DFT results

Rb2Te5 (C2/m), (110) surface, 20.2 Å film by PBEsol -> ionisation energy 3.56 eV
Hg₂SeTe (Pmn2₁, No. 31), (100) facet, 4.5 Å thick layer by PBEsol -> electron affinity χ 3.95 eV
Tl₂HSBr, (100)-oriented slab, ~12 Å thick, indexed on the ordered crystal's axes by HSE06 -> computed min. direct gap 2.829 eV
Hf₂S (P6₃/mmc, No. 194), Cd incorporated on the Hf sublattice, 1 out of 16 by LDA (remark: doubtful: it includes the strain energy of another functional's geometry) -> energy of substitution 1.39 eV
Ga₃NPAs (Imm2, No. 44), (010) facet, 5.5 Å thick layer by mBEEF (remark: doubtful: it includes the strain energy of another functional's geometry) -> surface energy per unit area 0.79 J m-2
WFe₄Zn (F-43m, No. 216), Au incorporated on the Fe sublattice, 1 out of 16 by HSE06 (remark: doubtful: it includes the strain energy of another functional's geometry) -> energy of substitution 0.22 eV
MoCr (Cmmm, No. 65), (010) facet, 8.5 Å thick layer by optB86b-vdW (remark: doubtful: it includes the strain energy of another functional's geometry) -> surface energy per unit area 3.12 J m-2
Cu3Au-type Ni₃Sn, Ge incorporated on the Ni sublattice, 1 out of 24 by r2SCAN -> energy of substitution 0.84 eV
Mg₂Sn₂GeO₈ (C2/m, No. 12), (100) facet, 5.0 Å thick layer by r²SCAN+rVV10 -> electron affinity χ 3.87 eV
TaNbC2 (I41/amd) by HSE06 -> DOS near EF (about ±0.2 eV) 0.280 states/eV per atom
Fe₄PdNi₅ (Pmmm, No. 47), (110) facet, 8.2 Å thick layer by HSE03 -> DOS near EF (about ±0.2 eV) 0.356 states/eV per atom, electron spin polarization in an energy window around EF -34.38 %, largest on-site spin moment 3.371 μB
MgSnIn₄Se₈ (R3m, No. 160), neutral antisite Sn on the Se sublattice (next to 3 In and 1 Mg), 28-site supercell by r2SCAN -> DOS near EF (about ±0.4 eV) 0.263 states/eV per atom
TiAuZn₂, (110)-oriented slab, ~9 Å thick, outermost Zn replaced by Ag by vdW-DF2 -> DOS near EF (about ±0.2 eV) 0.636 states/eV per atom, electron spin polarization in an energy window around EF 12.64 %, largest on-site spin moment 0.597 μB
K₂NbCl₆ (P4/mnc, No. 128) by LDA -> DOS near EF (about ±0.4 eV) 0.786 states/eV per atom
ZrIr₂Zn (Fm-3m, No. 225), (110) facet, 6.6 Å thick layer by r²SCAN+SOC -> E_vac − EF 4.49 eV
Mg₂ZnCd₃SeSTe₄ (Cm, No. 8) by MACE-MPA-0 (machine-learned potential) -> volume 31.8 Å^3/atom
YAg₅Al₇ (C2, No. 5), neutral Ag-site vacancy (next to 4 Ag and 6 Al), 26-site supercell by r²SCAN+rVV10+SOC -> DOS near EF (about ±0.4 eV) 0.256 states/eV per atom
Au₁₄CuIn (Amm2, No. 38), neutral Au-site vacancy (site 1 of 7), 32-atom cell, μi = μi(pure element) by PBEsol -> E_form 0.58 eV
AuZn₅ (P-62m, No. 189), (10-10) facet, 12.4 Å thick layer by r2SCAN -> E_vac − EF 3.89 eV
La5TlSe3S (Cm) by BLYP (remark: doubtful: it includes the strain energy of another functional's geometry) -> E_form -1.71 eV per atom
Y₃RuAu₂ (P4/mmm, No. 123), (110) facet, 9.8 Å thick layer by vdW-DF2 -> DOS near EF (about ±0.2 eV) 0.830 states/eV per atom
Sr2Rh2GeSi (P4mm), neutral Si interstitial, 24-atom cell by r2SCAN -> max. displacement of host atoms 0.169 Å
monoclinic ZnWO₄, S incorporated on the O sublattice (2-fold site), 1 out of 16 by r2SCAN -> energy of substitution 3.59 eV
Ba₅Ca (Amm2, No. 38), (010) facet, 8.5 Å thick layer by HSE06 -> DOS near EF (about ±0.2 eV) 1.246 states/eV per atom